{"compound": "orthorhombic NbSn", "space_group": "#63", "system": "(001) facet, 4.4 Å film", "method": "PBEsol", "calculated E_g [eV]": 0.00}
{"compound": "tetragonal RhCu2In", "space_group": "#119", "system": "neutral In_Rh defect, 32-atom cell, from the pure elements", "method": "r2SCAN", "formation energy [eV]": 1.59}
{"compound": "orthorhombic Ru5Pt3", "space_group": "#35", "system": "neutral Pt_Ru defect (next to 5 Pt and 7 Ru), 32-atom cell", "method": "r²SCAN+D3(BJ)-ATM", "mean density of states in a window of roughly ±0.4 eV centred on E_F [states/eV per atom]": 1.164}
{"compound": "InI2", "space_group": "Pnna", "system": "(001) surface, 5.5 Å film", "method": "PET-OMAD-S (machine-learned potential)", "surface energy per unit area [J m-2]": 0.03}
{"compound": "tetragonal Hf3Mn2Ir", "space_group": "#123", "method": "PBEsol", "B_0 [GPa]": 191}
{"compound": "monoclinic Ga6PAs2Sb3", "space_group": "#8", "method": "PBEsol", "mean atomic volume [Å3/atom]": 25.0}
{"compound": "orthorhombic Sc6Ru5Ge", "space_group": "#71", "method": "SevenNet-0 (machine-learned potential)", "heat of formation [eV/atom]": -0.62}
{"compound": "tetragonal Ca2Zn4InGa3", "space_group": "#115", "system": "neutral V_Zn defect (site 1 of 3), 30-atom cell, from the pure elements", "method": "PBEsol", "formation energy [eV]": 1.29}
{"compound": "rhombohedral Cu2SnBr6", "space_group": "#148", "method": "rVV10", "remark": "without LO-TO splitting", "highest Γ-point phonon frequency [cm^-1]": 201}
{"compound": "monoclinic Ba2ZnO2Cl2", "space_group": "#12", "system": "neutral V_Zn defect, 28-atom cell", "method": "PBEsol", "calculated widest DOS gap near the Fermi level E_F [eV]": 3.559, "calculated electronic gap between occupied and empty levels [eV]": 0.233}
{"compound": "trigonal Zr3IrRhAuZn3", "space_group": "#143", "system": "In_Ir defect, 1 in 6", "method": "PET-OMat-S (machine-learned potential)", "ΔE_sub [eV]": 1.66}
{"compound": "V2CS2", "space_group": "P-3m1", "system": "neutral S-on-C antisite, 35-atom cell", "method": "r²SCAN+D3(BJ)", "mean radial displacement of the defect's first coordination shell (positive outward) [angstrom]": 0.206, "largest atomic shift in the host crystal [angstrom]": 0.212}
{"compound": "Fe3Co5Pd2", "space_group": "P3m1", "system": "Al substituting for Fe (site 3 of 3), 11.1% Al", "method": "PBEsol", "mean density of states in a window of roughly ±0.4 eV centred on E_F [states/eV per atom]": 1.234, "spin polarization near E_F [%]": -44.16, "total spin magnetic moment of the cell [Bohr magnetons]": 45.37, "highest spin moment of any atom [Bohr magnetons]": 2.640}
{"compound": "tetragonal Fe5Pt3PdNi", "space_group": "#99", "system": "(110) facet, 5.6 Å film", "method": "PBEsol", "surface energy per unit area [J m-2]": 2.44}
{"compound": "α-Po", "system": "(311) facet, 5.0 Å film", "method": "optPBE-vdW", "calculated E_g [eV]": 0.00, "expt.": "bulk Po (Pm-3m): band gap = 0 eV (metallic, no gap)"}
{"compound": "HfWS4", "space_group": "P21", "system": "(100) surface, 5.6 Å film", "method": "r2SCAN", "remark": "doubtful: it includes the strain energy of another functional's geometry", "surface energy per unit area [J m-2]": 0.04}
{"compound": "tetragonal ordered InAs0.5Sb0.5", "space_group": "#129", "method": "PBEsol", "mean density of states in a window of roughly ±0.4 eV centred on E_F [states/eV per atom]": 0.396}
{"compound": "tetragonal RuCoNiAl", "space_group": "#119", "system": "neutral V_Co defect, 32-atom cell, from the pure elements", "method": "PBEsol", "formation energy [eV]": 1.14}
{"compound": "hexagonal YH2Cl", "space_group": "#191", "method": "SCAN", "remark": "doubtful: it includes the strain energy of another functional's geometry", "heat of formation [eV/atom]": -1.29}
{"compound": "CoPd4Ni3", "space_group": "P3m1", "system": "(11-20) surface, 3.9 Å film", "method": "HSE06", "work function Φ [eV]": 4.34}
{"compound": "Zr4N", "system": "film with its surfaces parallel to the (110) planes, about 11 Å thick, with Sn for the outermost Zr", "method": "r2SCAN", "work function Φ [eV]": 4.79}
{"compound": "NiTeO2", "space_group": "P1", "system": "Au substituting for Ni (4-fold site), 1 in 8", "method": "HSE06", "calculated widest DOS gap near the Fermi level E_F [eV]": 0.959, "calculated electronic gap between occupied and empty levels [eV]": 0.677, "total spin magnetic moment of the cell [Bohr magnetons]": 1, "highest spin moment of any atom [Bohr magnetons]": 1.631}
{"compound": "LiZrRhPb", "space_group": "F-43m", "system": "(110) surface, 9.2 Å film", "method": "PET-OMat-S (machine-learned potential)", "surface energy per unit area [J m-2]": 1.25}
{"compound": "In4GeS3", "space_group": "I4/mmm", "system": "neutral In vacancy (next to 1 Ge and 5 S), 32-atom cell, from the pure elements", "method": "PBEsol", "formation energy [eV]": 0.53}